Simulation summary

We ran PBEsol on r²SCAN+rVV10 geometries on a short-circuited Pt(111)/wurtzite AlN(0001)/Pt(111) capacitor (8 cation planes thick, fcc Pt strained to fit the film, abrupt single-domain model, with 1 N added for each outermost cation at its top interface, polarized toward the top interface) (remark: not checked against measurements; an electrode reconstructed) and found that its electric field across the film thickness (negative when opposing the polarisation) is -6.1 MV/cm. We ran LC-ωPBE-D3(BJ)/SMD//B3LYP-D4 on the wet-etch step in which aqueous OH⁻ breaks the Zr-O bond of the ZrO$_2$ cluster model Zr(OH)$_3$-OZr(OH)$_3$ (no added explicit waters, c(etchant) = 1 mol dm⁻³, via hydrolysis) (remark: this method missed its lab check; includes the metal's uptake of water; the metal may hold too few waters; with so few waters the separated reactants lie too high, so the etchant seems too reactive; forms with a further bridge, which can be much lower, were left out) and found that its G(reactant complex) − G(separated reactants) at 25 °C is -86.1 kJ/mol, its Gibbs free energy of activation for Zr–O bond cleavage at 25 °C relative to the separated reactants is -3.8 kJ/mol and its product-complex free energy at 25 °C, referenced to the free reactants is -6.8 kJ/mol. We ran ωB97M-V//ωB97X-D3(BJ) on the homogeneous gas-phase protolytic reaction between SiH(CH$_3$)$_3$ and CH$_3$CH$_2$OH producing SiH(CH$_3$)$_2$(OCH$_2$CH$_3$) and CH$_4$ and found that its enthalpy of reaction at 298 K is -106.9 kJ/mol, its reaction free energy ΔG at 100 °C and 1 bar is -100.9 kJ/mol, its reaction free energy ΔG at 200 °C and 1 bar is -98.4 kJ/mol, its reaction free energy ΔG at 300 °C and 1 bar is -95.6 kJ/mol and its reaction free energy ΔG at 400 °C and 1 bar is -92.7 kJ/mol. When the reaction SiF3* → SiF2* + F* on Mo/Si-terminated tetragonal MoSi2(110) is calculated with harmonic transition-state theory on optB88-vdW//rev-vdW-DF2 (remark: the same calculation in rev-vdW-DF2 missed its lab check on barriers), the log₁₀ of the forward rate constant k$_f$ (s⁻¹) at 200 °C is 5.2, the log₁₀ of the forward rate constant k$_f$ (s⁻¹) at 300 °C is 6.6, the log₁₀ of the forward rate constant k$_f$ (s⁻¹) at 400 °C is 7.5 and the 300 °C reverse rate constant per site at unit coverages, log10(k/s⁻¹) is 11.7.